model 2 of the SiO2/Si(001) interface, Si atom (bonded to 1 O at 1.69 Å and 3 Si at 2.36 to 2.42 Å; 2.8 Å from the defect's centre; 2.6 Å into the Si from the interface) at a regular Si-Si bond with added Cl (charge -1; 1.1 Å into the Si from the interface) in a stack / r2SCAN ΔSCF on HSE06 geometries (remark: atoms' shifts narrowly missed their lab check; one small model of the interface; the passivant doesn't stay bonded at the defect; the frozen core made Si's shifts 12% too large in test molecules) / Si 2p BE shift (zero at the mean line inside defect-free Si) 0.65 eV